First-principles data

Task: estimate the rev-vdW-DF2//r2SCAN+rVV10 result for the reaction Li(NH2)* → Li vacancy + Li(NH2)(g) at a top Li atom (originally bonded to 5 F) on LiF(100) slab (1.18 nm² cell) (remark: not checked against measurements).
Answer: desorption energy of the etch product 3.13 eV

Q: What does HSE give for C on O's site next to Si on Hf's site in HfO2 [Pca21] (charge +1, spin 1/2, on the O site with 4 Hf at a mean 2.18 Å, about C1 symmetry, nucleus: O with 1 C at 1.43 Å and 3 Hf at 2.13 to 2.36 Å, 1.43 Å from the atom with the most spin) (remark: the electron may be partly the host's own)?
A: The net p spin on the atom (in its PAW sphere) is 0.058 electrons.

Task: estimate the GGA-PBEsol result for the band of the antisymmetric deformation of CH3 bonded to Al (2 modes per cell) at the reacting site before the step O-AlMe(OiPr)* + H2O → O-Al(OH)(OiPr)* + CH4 (earlier: AlMe2(OiPr) monomer binds at O-H and loses Me as CH4) on amorphous InGaZnO4 with 6.9 OH per nm² (1.2 nm² cell) (remark: not checked against measurements; one small patch, and a learned potential made the glass; rough, from few k-points).
Answer: infrared intensity (per cell, summed over both in-plane directions) 4.8 km/mol

Q: What does PBEsol ΔSCF on r2SCAN+rVV10 geometries give for a surface Mo atom (bonded to 10 Mo, and to B of the adsorbate; level with the adsorbate-free surface's top heavy atom) beside the adsorbed product of the step B2H6 → H* + B2H5* (B2H6 dissociates at its B-H bond) on pristine Mo(110) (coverage 0.89 per nm²) (remark: its lab check passed, but had no case like this; the product may have lower forms)?
A: The core-level Mo 3d5/2 binding energy (from the Fermi level, calibrated to one measured line) is 227.65 eV and the core-level Mo 3d5/2 binding-energy shift (relative to the substrate's own line) is -0.25 eV.

Task: estimate the optB86b-vdW on r2SCAN geometries result for Au migration by the vacancy mechanism in ZrSi2 [Cmcm] (on Si's site, paired with a vacancy of Si, axes c < a < b, rich limits set by the pure elements or spontaneous vacancies, ignoring other compounds) (remark: the same calculation in r2SCAN missed its lab check; diffusion in real samples may be far faster).
Answer: activation energy of diffusion with equilibrium vacancies (Zr-rich) 1.48 eV and activation energy of diffusion with equilibrium vacancies (Si-rich) 2.48 eV

Q: What does HISS give for the scandium–vacancy complex (Sc_Si–V_Si) in 4H-silicon carbide [#186] (on the hexagonal site of Si and the quasi-cubic site of Si, net spin 2 μB at charge -1 and 3 μB at charge -2, in a metastable form at charge -1) (remark: the same atoms are lower as another defect; may be a broken-symmetry spin state; the spin is unsure; the pair isn't bound at some charges; this method missed its lab check)?
A: The transition level above valence band (-1/-2) is 2.13 eV and the transition level below conduction band (-1/-2) is 1.55 eV.

Q: What does PBEsol ΔSCF on HSE06 geometries give for a Si atom (bonded to 4 O at 1.57 to 1.79 Å; 2.8 Å from the defect's centre; 5.0 Å into the amorphous SiO2 from the interface at the C face (000-1) of 4H-SiC) at an O vacancy (charge +2; 2.3 Å into the amorphous SiO2 from the interface at the C face (000-1) of 4H-SiC) in a stack of nitrided SiO2 on the 4H-SiC{0001} faces (remark: atoms' shifts narrowly missed their lab check; one small model of the interface; the frozen core made Si's shifts 12% too large in test molecules; includes this model's interface dipole)?
A: The final-state (screening) part of the Si 2p shift (relative to the mean line inside the 4H-SiC without the defect) is 1.54 eV.

Q: What does PW6B95-D3(BJ)//ωB97X-D3(BJ) give for the gas-phase protolysis Ni(tmeda)Cl2 + H2O2 → Ni(tmeda)(OOH)Cl + HCl (tmeda: tetramethylethylenediamine) (remark: the same calculation in ωB97M-V missed its lab check on transition metals' reaction enthalpies)?
A: The reaction enthalpy at 298 K is 73.8 kJ/mol.

Q: What does HSE give for a nickel substitutional on hafnium (Ni_Hf) in zircon-type hafnium silicate (net spin 3 μB at charge -1 and 2 μB at charge -2) (remark: such values missed their lab check)?
A: The emission width at 0 K (electron capture at charge -1) is 0.57 eV and the emission width at 0 K (hole capture at charge -2) is 0.49 eV.

Task: estimate the GGA-PBEsol result for a coherent rutile TiO2/SnO2 multilayer with periodic (101) stacking (3 and 1 cation planes in turn, stress-free, space group Pc, the ideal rutile cell's axes, single domain at 0 K and fixed strain) (remark: the same calculation in r2SCAN+rVV10 missed its lab check; the rutile cell can't hold a distortion that may lower it; functionals disagree on whether it's polar; the cell is polar, so this may be a frozen ferroelectric's response; undoped rutile TiO2 comes out much too soft).
Answer: lowest principal static permittivity 43.8, middle principal static permittivity 72.4 and highest principal static permittivity 78.6

Q: What does r²SCAN give for indium diffusion via vacancies in iridium monosilicide [#62] (on Si's site, paired with a vacancy of Si, axes b < a < c) (remark: not checked against measurements; an upper bound; activation energies built on it missed their lab check)?
A: The migration barrier (along [010]) is 1.46 eV, the upper bound on the migration barrier (within the (001) plane) is 2.49 eV, the upper bound on the migration barrier (in all three dimensions) is 2.62 eV and the top of the highest hop in which the guest moves (above the lowest guest-vacancy pair) is 0.67 eV.

Task: estimate the GGA-PBEsol result for rutile-type TiO2 with 1 Zn on the Ti sublattice and 2 F on the O sublattice per 16-formula-unit cell (lowest arrangement found, stress-free, space group Cm, the ideal rutile cell's axes a ≤ b, single domain at 0 K and fixed strain) (remark: the same calculation in r2SCAN+rVV10 missed its lab check; functionals disagree on whether it's polar; the cell is polar, so this may be a frozen ferroelectric's response; undoped rutile TiO2 comes out much too soft).
Answer: mean static permittivity 348, static permittivity along a 343, static permittivity along b 343 and static permittivity along c 358

Q: What does HSE06 on r2SCAN geometries give for an O atom (bonded to 3 Ga; 3.36 Å from the defect) at interstitial H (charge -1; as a hydroxyl; nearest metals Ga at 2.5 Å, Ga at 2.5 Å, Ga at 2.7 Å, Ga at 3.2 Å and Ga at 3.2 Å) in Ga2O3 with an amorphous structure (remark: such values missed their lab check; a learned potential made the glass; metals trap two of the electrons)?
A: The quadrupole coupling C_Q of ¹⁷O is 6.45 MHz.

Q: What does DD-PBE0 on HSE06 geometries give for Au on Si's site next to Se on Si's site in diamond cubic Si [Fd-3m] (charge 0, spin 1/2, about Cs symmetry, nucleus: Si with 3 Si at 2.32 to 2.33 Å and 1 Au at 2.35 Å, 2.35 Å from the atom with the most spin) (remark: sensitive to the k-mesh)?
A: The net spin on the atom (in its Voronoi cell) is 0.015 electrons.

Q: What does r2SCAN+rVV10 give for an F atom (bonded to Ga of the surface) of reacted XeF2 (split into Xe (with no bond to the surface), F (on Ga) and F (on As)) on bare In0.5Ga0.5As (110) substrate (coverage 0.69 per nm²) (remark: the alloy is an ordered stand-in; other products may be lower)?
A: The bond length F-Ga (to the surface) is 1.78 Å and the height above the adsorbate-free surface's top heavy atom is 1.0 Å.

Task: estimate the PBE0-D3(BJ)//ωB97X-D3(BJ) result for the protolytic elimination of HF from GaHF2 + H2 to form GaH2F in the gas phase.
Answer: reaction enthalpy at 298 K 70.9 kJ/mol

Task: estimate the r2SCAN+rVV10 result for a shorted capacitor of polar (Pca21) HfO2 (001) between Ti-ended TiC(111) electrodes (8 cation planes thick, rock-salt TiC strained to fit the film, abrupt single-domain model, polarization counted from cubic fluorite) (remark: this method missed its lab check; includes any change in the interface's bonding).
Answer: change in the electron barrier on polarization switching (pointing away from the electrode minus toward it) 0.53 eV and effective screening length 0.047 Å

Task: estimate the vdW-DF2 result for Ni(100) with adsorbed NH2 and no other surface species or termination layer (coverage 1.04 per nm², intact) (remark: the same calculation in r2SCAN+rVV10 missed its lab check).
Answer: adsorption energy (negative if bound) -2.86 eV

Q: What does r2SCAN on r2SCAN+rVV10 geometries give for a Xe atom (bonded to 2 F) of intact adsorbed XeF2 on bare GaN (10-10) substrate (coverage 1.01 per nm²) (remark: at best metastable, as a reacted form is lower)?
A: The Bader charge of Xe (ground state) is 1.06 e.

Task: estimate the RPBE on rescaled r2SCAN geometries result for Ar at a vacancy trap on the N sublattice of ditantalum nitride [#162] (the lowest of the inequivalent N sites, Ar next to 4 Ta and 2 N, host Ta displaced off the lattice sites) (remark: not checked against measurements; the lowest interstitial has a host atom off its site, which may take a high barrier to reach; in the undisturbed crystal it would dissolve less, bind to vacancies more strongly and perhaps move faster).
Answer: binding energy of interstitial Ar to the vacancy (positive if they attract, without zero-point energy) 1.15 eV and binding energy of interstitial Ar to the vacancy (positive if they attract, with zero-point energy from r2SCAN) 1.15 eV

Q: What does LAK on r2SCAN geometries give for an O atom (bonded to 2 Ga and 1 Zn at 1.83 to 1.99 Å) (the higher in coupling of 2 such) in amorphous In-Ga-Zn-O (In:Ga:Zn = 1:4:1) (defect-free, quenched sample 7) (remark: such values missed their lab check; a learned potential made the glass)?
A: The quadrupole coupling C_Q of ¹⁷O is 5.87 MHz.

Q: What does HSE06 ΔSCF on r2SCAN+rVV10 geometries give for a surface O atom (bonded to H and 2 Al; donating an H bond to O; 3.4 Å below the adsorbate-free surface's top heavy atom) beside intact adsorbed Hf(MeCp)2Me(OMe) on Al2O3 (amorphous, 7.2 surface OH per nm²) (coverage 0.45 per nm²) (remark: its lab check passed, but had no case like this; one small patch, and a learned potential made the glass; the surface is metastable, as it has a lower form; a bond of the surface opens)?
A: The core-level O 1s binding energy (from the vacuum level of the adsorbate-free surface, calibrated to one measured line) is 536.77 eV and the core-level O 1s binding-energy shift (relative to the substrate's own line) is 0.78 eV.

Task: estimate the PBEsol on HSE06 geometries result for the fluorine–tungsten complex (F_O–W_Hf) in ordered Hf0.5Zr0.5O2 [#7] (polar orthorhombic phase, Hf and Zr in alternate (001) planes, charge +1, spin 1, on the O site with 2 Hf and 1 Zr at a mean 2.11 Å, about C1 symmetry, nucleus: W with 6 O at 2.02 to 2.22 Å and 1 F at 2.14 Å, part of the defect and with the most spin) (remark: transition-metal guests' couplings missed their lab check; much of the isotropic part may be the PAW potential's error; the PAW potential made test molecules' isotropic parts too large; the orbital term is left out, and may be large; the isotropic part lacks core polarization).
Answer: isotropic ¹⁸³W hyperfine coupling a -119 MHz

Task: estimate the HISS result for a tantalum substitutional on gallium (Ta_Ga) in gallium arsenide (net spin 0 μB at charge +2 and 1 μB at charge +1) (remark: such barriers missed their lab check, and real ones can be far lower).
Answer: classical capture barrier from the configuration-coordinate curves (hole capture at charge +1) 0.00 eV and Marcus capture barrier (hole capture at charge +1) 0.00 eV

Task: estimate the r2SCAN ΔSCF on r2SCAN+rVV10 geometries result for a C atom (in C2H2; bonded to H and C, and to 3 Ta of the surface; one of 2 alike) of reacted C2H4 (split into C2H2 (on Ta) and 2 × H (on Ta)) on pristine Ta(110) (coverage 0.81 per nm²) (remark: other products may be lower).
Answer: core-level C 1s binding energy (from the Fermi level, calibrated to one measured line) 283.41 eV

Q: What does LAK on r2SCAN geometries give for a Ga atom (with a share of the trapped electrons; neighbours O at 1.87, 1.92 and 1.98 Å; nearest metal Ga at 2.45 Å; 1.82 Å from the defect) at an O vacancy holding one H (charge -1; as H on metal; the missing O was bonded to 3 Ga; nearest metals Ga at 1.7 Å, Ga at 1.8 Å, Ga at 2.2 Å, Zn at 2.9 Å and Ga at 3.1 Å) in amorphous GaZnO_x (Ga/Zn = 2/1) (remark: such values missed their lab check; a learned potential made the glass; metals trap two of the electrons)?
A: The quadrupole coupling C_Q of ⁷¹Ga is 25.4 MHz and the field-gradient asymmetry η is 0.80.

Task: estimate the harmonic transition-state theory on rev-vdW-DF2 result for CH3CH2I* → CH3CHI* + H* on EtCp-precovered Ir(111) (1.9 EtCp/nm²) (1.61 nm² cell) (remark: this method missed its lab check on clean surfaces' barriers; any barrier to entering the layer is left out; may be too fast, as any rise to the separated fragments isn't counted; a reactant or product has no intact minimum).
Answer: log10 of the reaction probability per collision from the gas (300 °C, if the layer doesn't block it) -4.3

Task: estimate the RPBE//rev-vdW-DF2 result for the surface reaction TiF4_ads → TiF3_ads + F_ads on Ti5Si3(0001), Si/Ti termination (remark: this method puts whole depositions too far uphill; the program warned about an electronic state).
Answer: reaction energy (each species adsorbed separately) -1.15 eV

Task: estimate the r2SCAN on HSE06 geometries result for the gallium–nitrogen complex (Ga_Mg–N_O) in magnesium oxide (charge -1, spin 1/2, about C4v symmetry, nucleus: O with 6 Mg at 2.08 to 2.14 Å, 4.91 Å from the atom with the most spin, mean of 4 alike) (remark: this charge is never the stable one; in a test radical the isotropic part was over 25% off the all-electron value).
Answer: isotropic ¹⁷O hyperfine coupling a -6.96 MHz and axial ¹⁷O hyperfine coupling b (A∥ = a + 2b) -0.26 MHz

Q: What does harmonic transition-state theory on optB88-vdW//rev-vdW-DF2 give for the reaction Al(N(CH3)2)3* → Al(N(CH3)2)2* + N(CH3)2* on Al/Ni-terminated NiAl(110) precovered with 12.2 Al per nm² (1.64 nm² cell) (remark: the same calculation in rev-vdW-DF2 missed its lab check on clean surfaces' barriers; may be too fast, as any rise to the separated fragments isn't counted)?
A: The log10 of the forward rate constant in s⁻¹ (200 °C) is 5.1, the log10 of the forward rate constant in s⁻¹ (300 °C) is 6.4, the log10 of the forward rate constant in s⁻¹ (400 °C) is 7.2 and the log10 of the reaction probability per collision from the gas (300 °C) is 0.0.

Q: What does harmonic transition-state theory on RPBE//rev-vdW-DF2 give for SiF3CH3* dissociation to SiF2CH3* and F* on NiSi(010) with mixed Ni/Si termination (indexed with b < a < c) (remark: the reactant is unbound in this method, so this means little)?
A: The log10 of the forward rate constant in s⁻¹ (200 °C) is 0.0, the log10 of the forward rate constant in s⁻¹ (300 °C) is 2.0 and the log10 of the forward rate constant in s⁻¹ (400 °C) is 3.5.

Task: estimate the rev-vdW-DF2 result for an ordered monolayer of the phosphonic acid C6H7O3P (R-PO(OH)2 → RPO3H* + H*, R = phenyl, H* on a surface anion) on bare tetragonal SrTiO3(001), SrO-ended (3.3 molecules per nm², 1 per cell) (remark: protons moved, so the layer isn't quite the equation's product).
Answer: mean number of bonds to the surface 5 per molecule and mean bond length from the molecule's O to the surface's Sr 2.61 Å